r2SCAN meta-GGA gives an O atom (bonded to 2 In and 1 Ga; 3.10 Å from the defect) at an O vacancy (charge 0; the missing O was bonded to 1 In, 1 Ga and 2 Zn; nearest metals Ga at 1.6 Å, Zn at 1.8 Å, In at 2.2 Å, Zn at 2.6 Å and Ga at 3.5 Å) in reduced-density amorphous InGaZnO4 (ρ = 5.53 g cm⁻³) (remark: not checked against measurements; a learned potential made the glass; with the core hole its sign may differ) an O 1s XPS binding energy shift (initial-state approximation) referenced to the mean of all O sites in the defect-free film of -0.25 eV and an initial-state O 1s core-level binding energy shift relative to the same atom in the defect-free structure of -0.22 eV.